Computed values

## Ge5Si (P21), N substituting for Ge (site 2 of 5), 1 in 20
HSE06 results
substitution energy: 1.92 eV

## RuRh3 (I4/mmm), neutral Ru-on-Rh antisite (site 1 of 2), 32-atom cell
r2SCAN results
mean outward shift of the defect site's first shell of neighbours: -0.011 Å
largest shift of a host atom: 0.011 Å

## PdZrSi (Pnma), As-on-Si substitution (AsSi), substituted fraction x = 1/8
r2SCAN results
lattice constant a: 6.638 Å
lattice constant b: 3.916 Å
lattice constant c: 7.622 Å
mean distance from the doped site to its 9 nearest neighbours: 2.716 Å
change in volume per atom: 0.604 %

## VRh4Pt4 (I4/mmm)
PET-OMat-S (machine-learned potential) results
elastic constant C44: 153.8 GPa
Poisson's ratio (Hill average): 0.287
longitudinal speed of sound in a polycrystal: 5.094 km/s
transverse speed of sound in a polycrystal: 2.786 km/s
elastic Debye temperature: 378.7 K

## (010) ZnCa5O6 surface (C2/m), film thickness 5.0 Å
HISS results
computed band gap: 2.67 eV

## In2Ag2SiS6 (Cc)
HSE06 results
lattice constant a: 12.30 Å
lattice constant b: 7.273 Å
lattice constant c: 12.27 Å

## Ga6Rh4Sr (P-6m2), neutral Sr interstitial (Sr_{i}), 33-atom cell, chemical potentials of the pure elements
OFR2 results
remark: doubtful: it includes the strain energy of another functional's geometry
formation energy: 4.51 eV

## ZnAuPd2 (P4/mmm)
HSE06 results
density of states within about 0.4 eV of the Fermi level: 0.201 states/eV per atom